{"formula": "(112̄0)-oriented RhPt₃ surface", "sg": "R3̄m", "case": "8.2 Å film", "xc": "r2SCAN+SOC", "remark": "doubtful: it includes the strain energy of another functional's geometry", "surface energy γ [J/m²]": 2.21}
{"formula": "(101̄0)-oriented MgFe₂ surface", "sg": "P6₃/mmc", "case": "4.1 Å film", "xc": "r2SCAN meta-GGA", "E_vac − EF [eV]": 3.87}